Within PW6B95-D3(BJ)//ωB97X-D3(BJ), the ligand-exchange pathway from TaF₅ + BH₃ to TaHF₄ + BH₂F in the gas phase (remark: not checked against measurements) is found to have a ΔH_rxn at 298 K of 16.9 kJ/mol. Within PBEsol on r2SCAN+rVV10 geometries, an antipolar Pbca ZrO₂ (211) slab in vacuum (5 cation layers) (pristine surface, indexed using lattice parameters 10.1, 5.3 and 5.1 Å) (remark: not checked against measurements) is found to have an E_surf (mean of both faces) of 1.2 J/m², an energy above the bulk monoclinic (P21/c) polymorph of 380.0 meV per cation, an E_rel of the parent crystal (reference: bulk monoclinic P21/c) of 41.0 meV per cation and a size of the vacuum-level shift from one face to the other of 0.00 eV. Within r2SCAN+rVV10, a free-standing (110) film of 7 cation layers cut from rock salt (Fm-3m) GaN (bare) (remark: not checked against measurements; it may have no barrier to the lower form; only metastable) is found to have a mean cation q_Bader (cation layer 1 from the surface, two-face average) of 1.43 e, a mean cation q_Bader (cation layer 2 from the surface, two-face average) of 1.71 e, a mean cation q_Bader (cation layer 3 from the surface, two-face average) of 1.73 e and a mean cation q_Bader (cation layer 4 from the surface, two-face average) of 1.72 e. polar orthorhombic (space group No. 29, Pca2_1) ZrO₂ containing Nb on 12.5% of cation sites and compensating cation-site vacancies on 3.12% of cation sites (fully relaxed, single Zr₂₇Nb₄O₆₄ SQS) was studied in LDA (remark: not checked against measurements), where its ε∞ (mean) equals 5.66. Within r2SCAN+rVV10, the ligand transfer F* + Al(CH3)3 → CH3* + AlF(CH3)2, which hands CH3 to a top Si atom (originally bonded to 3 O and 1 F) on α-cristobalite SiO2(101) with 4.9 F per nm² (1.63 nm² cell) is found to have a net Bader charge on the reacting Si atom at the saddle point of 3.32 e, a net Bader charge on the reacting F atom at the saddle point of -0.93 e, a net Bader charge on the reacting Al atom at the saddle point of 2.42 e and a net Bader charge on the reacting C atom at the saddle point of -0.79 e. The etch step (*Ge)3GeH + HF(g) → (*Ge)3GeF + H2(g) (HF replacing H) on Ge(111) surface with each topmost Ge atom bonded to one H atom (1.25 nm² supercell) was studied in r2SCAN+rVV10, where its Ge-F distance at the transition state (a bond that the reaction forms) equals 2.18 Å, its H-H distance at the transition state (a bond that the reaction forms) equals 0.90 Å, its fluorine–hydrogen separation in the transition state for the bond that breaks equals 1.32 angstrom, its germanium–hydrogen separation in the transition state for the bond that breaks equals 1.91 angstrom and its ν_imag(TS) (lower bound) equals 989 1/cm. The band of the symmetric Si-C stretch of CH3 bonded to Si (one mode per cell) at the reacting site after the step Si-H* + SiMe3(NMe2) → Si-SiMe3* + HNMe2 on 4H-SiC(0001), with one H on each top Si atom (1.0 nm² cell) was studied in rev-vdW-DF2 (remark: not checked against measurements; the product may have lower forms), where its absolute IR intensity A per cell (E-field perpendicular to the surface) equals 2.3 km/mol. Within B3LYP-D4/C-PCM, the attack of HF₂⁻, accompanied by NH₄⁺, that cleaves the Zr–O bond of Zr(OH)₃-OZr(OH)₃ (a molecular model of ZrO₂) in water (explicit solvation by 3 extra waters, 1 molar etchant in preassociated form, bond from metal to entering group formed first) (remark: this method missed its lab check; rough, as its top isn't a saddle; the metal has fewer neighbors than in many solids, so may react far more easily than its film; the metal may hold too few waters; ωB97M-V's barriers on metals are below measured ones; forms with a further bridge, which can be much lower, were left out) is found to have a rise in G at 25 °C evaluated between the same two points as the ωB97M-V barrier of 48.0 kJ/mol. Within harmonic transition-state theory on optB88-vdW//rev-vdW-DF2, the RuCl₂(CO)₃ + H → RuCl(CO)₃ + HCl reaction with all species adsorbed on Ru(0001) (remark: the same calculation in rev-vdW-DF2 missed its lab check on barriers; only an estimate, as no saddle converged) is found to have a log10 of the forward rate constant in s⁻¹ at 200 °C, per site at unit coverages of -5.0, a log10 of the forward rate constant in s⁻¹ at 300 °C, per site at unit coverages of -1.8, a log10 of the forward rate constant in s⁻¹ at 400 °C, per site at unit coverages of 0.4 and a common logarithm of the rate constant of the back reaction in s⁻¹ per site, at 300 °C and unit coverages of 8.0. Within one-shot HSE06 on r2SCAN+rVV10 orbitals and geometries, an m-HfO₂ (1̄01) slab in vacuum (P21/c, 8 cation layers) (nothing adsorbed on either face) (remark: not checked against measurements; the k-mesh can miss a band edge) is found to have an ionisation energy (mean of both faces) of 7.64 eV, an Eea averaged over the two sides of 1.91 eV and a computed band gap (counting any surface states) of 5.7 eV. Within harmonic transition-state theory on optB88-vdW//rev-vdW-DF2, NH₂* + O* → NH* + OH* on the Mo/N-terminated β-Mo₂N(001) surface (remark: the same calculation in rev-vdW-DF2 missed its lab check on barriers) is found to have a log10 of the forward rate constant in s⁻¹ at 200 °C, per site at unit coverages of 2.4, a log10 of the forward rate constant in s⁻¹ at 300 °C, per site at unit coverages of 4.2, a log10 of the forward rate constant in s⁻¹ at 400 °C, per site at unit coverages of 5.5 and a common logarithm of the rate constant of the back reaction in s⁻¹ per site, at 300 °C and unit coverages of 4.9. Within r2SCAN, Bi-doped SiGe (F-43m, 8.7×10²⁰ cm⁻³, 3.7% of Si sites substituted) (ordered alloy supercell, periodic charge-neutral doping, pristine r2SCAN lattice constants, SOC not included) (remark: not checked against measurements) is found to have a Fermi energy referenced to the CBM (RBA, dopant-free host, same electron density) of 0.260 eV and a rigid-band DOS at EF of the host at the same n-type carrier concentration of 5.3e+21 per eV per cm³. B–O scission by HF(aq) + H₃O⁺(aq) in borosilicate glass modeled as the B(OH)₂–OSi(OH)₃ cluster (3 additional explicit water molecules, 1 M preassociated etchant, associative pathway) was studied in r2SCAN-D4/SMD//B3LYP-D4 (remark: this method missed its lab check; in ωB97M-V/SMD it lies below a neighboring minimum, so is no barrier from that side), where its free energy of the hydrogen-transfer transition state TS2 with respect to the isolated reactants at 25 °C equals 3.7 kJ/mol. Within HSE06 on r2SCAN geometries, an O atom (bonded to 3 In; 3.50 Å from the defect) at interstitial H (charge -1; as a hydroxyl; nearest metals Zn at 2.4 Å, Ga at 2.5 Å, In at 2.5 Å, In at 2.8 Å and Ga at 3.2 Å) in InGaZnO₄ (amorphous, low density, 5.53 g/cm³) (remark: such values missed their lab check; a learned potential made the glass; metals trap two of the electrons, and in HSE06 such forms are almost never as stable as charge +1; includes a lasting rearrangement of the glass) is found to have a ¹⁷O NMR quadrupolar coupling parameter C_Q of 5.36 MHz. *CHC → *C2 + *H over Mo(111) was studied in rev-vdW-DF2 (remark: not checked against measurements), where its reaction energy for separately adsorbed reactants and products equals -0.30 eV. An O atom (bonded to 2 In and 1 Zn; to 3 In and 1 Zn without the defect; 2.50 Å from the defect) at an O vacancy (charge +2; the missing O was bonded to 2 In and 1 Ga; nearest metals In at 2.3 Å, In at 2.4 Å, Ga at 2.6 Å, Zn at 3.4 Å and Ga at 3.5 Å) in In-Ga-Zn oxide (amorphous, 3:1:2 metal atomic ratio) was studied in r2SCAN (remark: such values missed their lab check; a learned potential made the glass), where its ¹⁷O NMR quadrupolar coupling parameter C_Q equals 5.02 MHz and its ηQ equals 0.30. The etch step (*N)2(*NH)SiCl + H2O(g) → (*N)2SiCl(OH)···*NH2 (H2O adding across the Si-N back bond (to *NH)) on β-Si₃N₄(0001) with 6.0 × 10¹⁴ NH₂/cm² and 6.0 × 10¹⁴ NH/cm² (1.50 nm² supercell) was studied in HSE06-D3(BJ)//r2SCAN+rVV10 with a CCSD(T) cluster correction (remark: r2SCAN+rVV10 missed its lab check on barriers; other bonds change too; the product isn't quite the equation's), where its reverse barrier height equals 2.59 eV. the gas-phase reaction Sc(SiMe3)Cl2 → ScCl2 + SiMe3 was studied in a collision-limit estimate on ωB97M(2)//PBE0-D3(BJ) (remark: not checked against measurements), where its log10 of the upper-bound first-order rate constant (s⁻¹) in the high-pressure limit at 200 °C equals -5.7, its log10 of the upper-bound first-order rate constant (s⁻¹) in the high-pressure limit at 300 °C equals -1.5 and its log10 of the upper-bound first-order rate constant (s⁻¹) in the high-pressure limit at 400 °C equals 1.4. Within r2SCAN + a Boltzmann size-effect model, Au₂Be (I4/mmm) (single-crystalline, (100) top surface, I ∥ [010], specularity parameter p = 0 at all surfaces) (remark: not checked against measurements; its bulk resistivity comes from a calculation that missed its lab check) is found to have an electrical resistivity at T = 295 K for a square cross-section interconnect line with 5 nm width of 24.1 micro-ohm cm, an electrical resistivity at T = 295 K for a square cross-section interconnect line with 10 nm width of 16.3 micro-ohm cm and an electrical resistivity at T = 295 K for a square cross-section interconnect line with 20 nm width of 12.2 micro-ohm cm. the reaction cyclo[C(CH2CH3)(SiH)CHCHCHCH]* → (EtCp)* + SiH* on Si-terminated CoSi2(111) was studied in optB88-vdW//rev-vdW-DF2 (remark: not checked against measurements), where its reaction energy for separately adsorbed reactants and products equals 0.01 eV. Within scalar-relativistic r2SCAN, an isolated pair of neutral Mg and Cs atoms (lowest electronic state found, spin-unrestricted) is found to have an expectation value of the S² operator with the atoms 3 Å apart of 0.77, an expectation value of the S² operator with the atoms 3.25 Å apart of 0.76, an expectation value of the S² operator with the atoms 3.5 Å apart of 0.76 and an expectation value of the S² operator with the atoms 3.75 Å apart of 0.76. an O vacancy near the interface of monoclinic HfO2(001) on amorphous SiO2 (3.4 Å into the amorphous SiO2 from interface 1, at a site bonded to 2 Si) was studied in HSE06 (remark: one site in one model; one charge is only metastable; this method missed its lab check), where its Fermi level above the monoclinic HfO₂ VBM at which charge states 0 and -1 have equal formation energy equals 5.93 eV, its (0/-1) charge-state transition energy measured downward from the bottom of the monoclinic HfO₂ conduction band equals -0.24 eV, its 0/-1 CTL referenced to the VBM of amorphous SiO₂ equals 6.47 eV, its CTL (0/-1) depth below the a-SiO₂ CBM equals 1.00 eV, its Fermi level above the monoclinic HfO₂ VBM at which charge states 0 and -2 have equal formation energy equals 5.84 eV and its (0/-2) charge-state transition energy measured downward from the bottom of the monoclinic HfO₂ conduction band equals -0.16 eV. Within ωB97M-V//ωB97X-D3(BJ), the reaction Pt(CO)₃(PH₃)(g) + e⁻ → Pt(CO)₃⁻(g) + PH₃⁺(g) + e⁻ (remark: not checked against measurements) is found to have a thermochemical threshold at 0 K of 9.37 eV. a short-circuited W(110)/Hf₀.₅Zr₀.₅O₂(001)/W(110) capacitor with a polar Pca2_1 film (8 cation planes thick, ordered alloy, bcc W strained to fit the film, single domain, polarization counted from cubic fluorite, with Si in place of all the outermost cations at its top interface, polarized away from the top interface, at the interface that the polarization points away from) was studied in r2SCAN+rVV10 (remark: not checked against measurements; an interface reacted; the film reconstructed here), where its number of contacts per unit area between film O and electrode W atoms equals 20.2 per nm², its shortest O(film)–W(electrode) distance equals 2.03 angstrom, its mean separation of film O and electrode W atoms in contact across the interface equals 2.16 angstrom, its number of contacts per unit area between film Si and electrode W atoms equals 7.6 per nm², its shortest Si(film)–W(electrode) distance equals 2.52 angstrom and its mean separation of film Si and electrode W atoms in contact across the interface equals 2.84 angstrom.